First-principles data

At the LC-ωPBE-D3(BJ)/SMD//B3LYP-D4 level, the cleavage of the Si–N bond of the silicon nitride cluster model Si(NH2)(OH)2-NH2 by HF in aqueous solution (3 additional explicit water molecules, 1 M etchant, associative mechanism) (remark: this method missed its lab check) shows a Gibbs free energy of the reactant complex relative to the separated reactants at 25 °C of -16.9 kJ/mol, a ΔG‡(TS1) vs. separated reactants (Si–F formation, 25 °C) of 11.8 kJ/mol, a ΔG(separated reactants → intermediate adduct) at 25 °C of -45.3 kJ/mol, a Gibbs energy of the Si–N cleavage transition state (TS2) at 25 °C measured from the reactants at infinite separation of -24.2 kJ/mol and a relative free energy of the product complex (PC) at 25 °C, with the sum of the isolated reactants set to zero of -87.4 kJ/mol.
At the r2SCAN ΔSCF on r2SCAN+rVV10 geometries level, a Cl atom (bonded to Ga) of intact adsorbed GaCl3 on bare non-crystalline InGaZnO4 (adsorbed at an areal density of 0.86/nm²) (remark: its lab check passed, but had no case like this; one small patch, and a learned potential made the glass; partly dissociated, with a bond stretched by over 18%) shows a Cl 2p3/2 binding energy (referenced to the vacuum level of the adsorbate-free surface, calibrated to one measured line) of 204.30 eV.
According to ωB97M-V//ωB97X-D3(BJ), gaseous SiOCl(OH) (name: chloro(hydroxo)oxosilicon) has an O 2p contribution to the orbital from which the electron is removed in vertical ionisation of 87 %, a Cl 3p contribution to the orbital from which the electron is removed in vertical ionisation of 7 %, a Si 3p contribution to the orbital from which the electron is removed in vertical ionisation of 4 % and a hole-orbital RMS radius (vertical ionisation) of 1.3 Å.
At the HSE06 ΔSCF on r2SCAN geometries level, a complex of the O self-interstitial and the H interstitial in monoclinic gallium sesquioxide (charge -1, atom: O with 1 H at 0.99 Å, 3 Ga at 1.90 to 2.14 Å and 4 O at 2.29 to 2.39 Å, part of the defect) (remark: such values missed their lab check) shows an O 1s BE shift referenced to the mean over O sites in the pristine host of -0.87 eV.
At the PBEsol level, a cluster of 5 Au atoms on the bare ZrN(100) surface (most favorable adsorption geometry found, cluster unreacted with the surface) (remark: the same calculation in r2SCAN+rVV10 missed its lab check; a larger cell may hold a lower, longer shape) shows an Eb/n relative to isolated adatoms (positive = attractive) of 0.14 eV, a single-atom removal energy, referenced to an isolated adatom on the surface of 0.37 eV, an energy per atom above the bulk-metal reference of 0.36 eV, a per-atom atomisation energy of the adsorbed cluster into gas-phase atoms, leaving the clean slab of 3.37 eV and a binding energy relative to separate adsorbed clusters of 3 and 2 atoms (positive if bound) of 0.50 eV.
At the a collision-limit estimate on ωB97M(2)//PBE0-D3(BJ) level, the gas-phase reaction Ru(guan)2 → Ru(guan) + guan (guan: N,N'-diisopropyl-2-dimethylamidoguanidinato) (remark: not checked against measurements; a ground state's spin is unsure) shows a log10(k∞,max/s⁻¹) at 200 °C of -28.0, a log10(k∞,max/s⁻¹) at 300 °C of -19.3 and a log10(k∞,max/s⁻¹) at 400 °C of -13.2.
According to PBEsol, molybdenum replacing tungsten at the 71-degree mixed (1/2)⟨111⟩ dislocation in cubic wolfram (W) [Im-3m, cubic] (b = 1/2⟨111⟩, line direction ⟨111⟩, slip plane (110), defect spacing of 8.2 Å along the line) (remark: the same calculation in r2SCAN missed its lab check) has a dislocation binding energy Eb (Eb > 0 means attraction) of 0.12 eV.
At the RPBE ΔSCF on r2SCAN+rVV10 geometries level, an S atom (bonded to 3 Ir of the surface) of adsorbed atomic S on Ir(111)-(2×2) with 0.25 ML of O in fcc sites (adsorbed at an areal density of 0.98/nm²) shows a S 2p3/2 binding energy (referenced to the Fermi level, calibrated to one measured line) of 162.05 eV.
According to r2SCAN + Boltzmann transport with a constant mean free path, hexagonal Y-Zn-Ga compound YZnGa [P6_3/mmc, hexagonal] (at the r2SCAN equilibrium geometry) (remark: this method missed its lab check; the bands' parts of the mean Hall coefficient nearly cancel, so unequal scattering could change even its sign) has a 295 K Hall concentration (unsigned, from the mean Hall coefficient) of 16.6 ×10²² cm⁻³ and a Hall mobility μH at 295 K per nanometer of mean free path of 0.187 cm² V⁻¹ s⁻¹.
According to r2SCAN, monoclinic palladium arsenide Pd5As [C2/m, monoclinic] (r2SCAN-optimized geometry with lattice parameters a < b < c) has a mean Fermi velocity vF of 4.06 ×10⁵ m/s.
According to r2SCAN-D4/SMD//B3LYP-D4, the aqueous reaction Si(CH3)3(OSi(OH)3) + H3PO4 → Si(CH3)3(OP(O)(OH)2) + Si(OH)4 (undissociated molecules at 1 mol/L in pure water, no explicit solvent) (remark: checked against only a few measurements) has a G(products) − G(reactants) at 25 °C of -3.4 kJ/mol.
At the r2SCAN level, interstitial Co in monoclinic HfO2 [P21/c] (net spin 1 μB at charge -2 and 0 μB at charge -3) (remark: one charge is never the lowest (negative U); may be a broken-symmetry spin state; this method missed its lab check) shows a triple acceptor level (-3/-2) above Ev of 4.23 eV and a triple acceptor level (-3/-2) below Ec of 0.36 eV.
According to r2SCAN+rVV10, the etch step *NiF + *F → NiF2(g) (the Ni is an adatom, and takes F from the terrace) on NiAl(110) surface carrying 1.1 F atoms per nm² on its terrace (0.92 nm² surface cell) (remark: the open-shell product is less sure) has a ZPVE correction to the reaction energy to the isolated products of -0.02 eV.
According to a collision-limit estimate on ωB97M(2)//PBE0-D3(BJ) with Lindemann falloff, the gas-phase reaction Al(acac)(CH3)2 → Al(CH3)2 + acac (acac: acetylacetonate) (remark: not checked against measurements) has a log10 of the upper limit to the rate constant in s⁻¹ at 300 °C in 100 Pa of N2 of -31.7.
According to B2GP-PLYP-D3(BJ)//ωB97X-D3(BJ), the gas-phase dissociation CrOF4 → CrF4 + O (remark: not checked against measurements; the double hybrid and the other functionals disagree) has a bond cleavage energy at 0 K of 3.28 eV.
At the B2GP-PLYP-D3(BJ)//ωB97X-D3(BJ) level, the gas-phase ion-pair formation e⁻ + GeMe2(CF3) → GeMe2⁺ + CF3⁻ + e⁻ (remark: not checked against measurements) shows a thermochemical threshold at 0 K of 8.26 eV.
At the HSE06-D3//r2SCAN+rVV10 level, ClF3 on F-terminated wurtzite ZnO(10-10), 11.9 F per nm² (coverage 0.75 per nm², reacted: split into F2Cl (on O and Zn) and F (on Zn), 1 Cl-F bond opened) (remark: not checked against measurements; the surface is metastable, as it has a lower form; other products may be lower) shows a reactive adsorption energy from the gas (negative if exothermic) of -1.24 eV.
According to PBEsol, orthorhombic K-Sr-In compound K2SrIn7 [Cmcm, orthorhombic] (r2SCAN-optimized geometry with lattice parameters a < b < c) has a mean Fermi velocity vF of 5.42 ×10⁵ m/s.
According to detailed balance with unit sticking on r2SCAN+rVV10//rev-vdW-DF2, SiI3CH3 on the Si-terminated (10-12) surface of NbSi2 (remark: the same calculation in rev-vdW-DF2 missed its lab check on binding energies; an adsorbed state has a lower form, perhaps behind a barrier) has a log10(kd/s⁻¹) for desorption at 200 °C of 9.8, a log10(kd/s⁻¹) for desorption at 300 °C of 11.0 and a log10(kd/s⁻¹) for desorption at 400 °C of 11.9.
According to transition-state theory on rev-vdW-DF2//r2SCAN+rVV10, the reaction SiHCl3(g) → SiHCl2* + Cl* (dissociative adsorption) at the two atoms of one dimer (bare Ge and bare Ge) on otherwise H-covered Si(001)-2×1 (2.36 nm² cell) (remark: r2SCAN+rVV10 missed its lab check on barriers) has a log10 of the rate constant in s⁻¹ from the adsorbed state at 800 °C of 9.8 and a log10 of the rate constant in s⁻¹ from the adsorbed state at 1000 °C of 10.1.
At the r2SCAN+rVV10 level, the band of the Si-O stretch of OH bonded to Si (mixed with the motion of the slab's own bonds; Si-O stretch of O bonded to Hf and Si; one mode per cell) at the reacting site before the step O-H* + (O)2HfCl2* → (O)3HfCl* + HCl (earlier: HfCl4 binds at O-H and loses Cl as HCl, then the grafted group loses Cl as HCl to another O-H) on SiO2 (amorphous, surface OH: 4.1 nm⁻²) (cell area 1.5 nm²) (remark: such values missed their lab check in r2SCAN+rVV10; one small patch, and a learned potential made the glass) shows a harmonic vibrational wavenumber ν̃ of 1004 cm^-1 and an ω_harm (D in place of H) of 985 cm^-1.
At the ωB97M-V/SMD//B3LYP-D4 level, the first transition state in the aqueous cleavage of the Si-N bond of Si(NH2)2F-NHSiH3 (a cluster model of silicon nitride) by water (no further explicit waters, etchant at 1 mol/L, associative path; at this point: Si-O forms and H transfer) shows a Wiberg index of the scissile Si–N bond to the leaving group of 0.79, a partial charge on the central Si from IAO population analysis of 1.84 e, a partial charge on the leaving nitrogen from intrinsic atomic orbital analysis of -1.19 e and a Wiberg bond index (WBI) for the incipient Si–O bond of 0.25.
According to RPBE//rev-vdW-DF2, the reaction Al(N(CH3)2)(CH3)* → Al(N(CH3)2)* + CH3* on Al/Sc-terminated Al3Sc(111) (remark: this method puts whole depositions too far uphill) has a reaction energy with each species adsorbed separately of 0.38 eV.
According to HSE06, Cl_O in amorphous In-Ga oxide (In:Ga = 2:1) (originally four-coordinate O site, 1.85 Å to Ga, 2.17 Å to In, 2.18 Å to In, 2.23 Å to Ga) (remark: a learned potential made the glass; not checked against measurements; one site in one model) has a transition level (-1/+1) below Ec of -0.88 eV.
According to ωB97M-V/C-PCM//B3LYP-D4, the cleavage of the Ti–O bond by aqueous F⁻ in the Ti(OH)2F-OTi(OH)3 cluster model of TiO2 (3 additional explicit waters, etchant concentration 1 mol/L, via initial coordination of the entering group to the metal) (remark: this method missed its lab check; the change with temperature is unreliable; the metal has fewer neighbors than in many solids, so may react far more easily than its film; the metal may hold too few waters; ωB97M-V's barriers on metals are below measured ones; forms with a further bridge, which can be much lower, were left out) has a log10 of the per-bond transition state theory rate in s⁻¹ at 80 °C in 1 M etchant of 5.7.
According to HSE06, F on O's site in amorphous In-Zn oxide (In:Zn = 5:1) (at an O site originally bonded to In at 2.08 Å, In at 2.17 Å, In at 2.28 Å, In at 2.29 Å) (remark: a learned potential made the glass; not checked against measurements; one site in one model) has a V_O filling energy per ½F2 (charge +2 vacant, +1 occupied, εF at the CBM, negative if energy is released) of -2.89 eV.
According to r2SCAN + T-matrix and Boltzmann transport, Ge incorporated on the Be sublattice in wurtzite beryllium monoxide (N_defect = 1e20 cm^-3, charge state +2, free-carrier scattering omitted) (remark: this method missed its lab check on dopants that give free carriers; the defect's scattering is probably a little low) has a mean phonon-defect scattering rate at 3 THz (force-constant perturbation only) of 0.30 ns⁻¹, a mean phonon-defect scattering rate at 4 THz (force-constant perturbation only) of 1.1 ns⁻¹, a mean phonon-defect scattering rate at 6 THz (force-constant perturbation only) of 6.5 ns⁻¹, a mean phonon-defect scattering rate at 8 THz (force-constant perturbation only) of 29 ns⁻¹, a mean phonon-defect scattering rate at 12 THz (force-constant perturbation only) of 67 ns⁻¹ and a mean phonon-defect scattering rate at 16 THz (force-constant perturbation only) of 140 ns⁻¹.
According to ωB97M-V/C-PCM//B3LYP-D4, HF2⁻-induced splitting of Sn(OH)3-OSn(OH)3 (SnO2 model cluster) at its Sn–O bond under aqueous conditions (1 further explicit water, etchant at 1 mol/L, a path on which the metal first binds the new group) (remark: this method missed its lab check; includes the metal's uptake of water; the metal may hold too few waters; with so few waters the separated reactants lie too high, so the etchant seems too reactive; forms with a further bridge, which can be much lower, were left out) has a free-energy change from the separated reactants to the third intermediate at 25 °C (scissile bond intact, incoming non-water group coordinated to the metal) of -141.4 kJ/mol, a TS4 Gibbs energy ΔG referenced to the separate reactants at 25 °C (Sn–O bond rupture) of -88.4 kJ/mol and a relative free energy of the product complex (PC) at 25 °C, with the sum of the isolated reactants set to zero of -89.5 kJ/mol.
At the r2SCAN+rVV10 level, the etch step (*Si)2(*SiH)Si(OH) + OH(g) → Si-O-Si, with the radical bridging the two atoms whose bond has parted (OH• breaking the Si-Si dimer bond) on dimer-reconstructed Si(100)-(2×1) surface with each dimer atom capped by one H (1.18 nm² surface cell) (remark: not checked against measurements; its electronic state is in doubt) shows a reaction energy from the separated reactants to the product of -2.84 eV.
At the r2SCAN+rVV10 level, a shorted capacitor of polar (Pca21) Hf0.5Zr0.5O2 (001) between W(110) electrodes (8 cation planes thick, ordered alloy, bcc W strained to fit the film, single domain, polarization counted from cubic fluorite, with Si in place of all the outermost cations at its top interface, polarized toward the top interface) (remark: not checked against measurements) shows a zero-field out-of-plane polarisation of the structure at the film centre, referenced to the cubic fluorite phase of 52.5 μC cm⁻², an electric displacement field (D) at the film midplane of 51.7 μC cm⁻², a through-thickness strain in the middle of the film relative to bulk strained to the same in-plane lattice of 0.0 % and a bulk value of the average out-of-plane cation–anion polar shift of 0.29 Å.
At the PBE0-D3(BJ)//ωB97X-D3(BJ) level, the gas-phase ion-pair formation e⁻ + BeCl2 → BeCl⁺ + Cl⁻ + e⁻ (remark: not checked against measurements) shows a thermochemical threshold at 0 K of 10.70 eV.
At the PBE0-D3(BJ)//ωB97X-D3(BJ) level, F atom elimination from CFBrI upon gas-phase electron capture to leave the CBrI⁻ anion (remark: not checked against measurements) shows a thermochemical threshold at 0 K of 2.23 eV.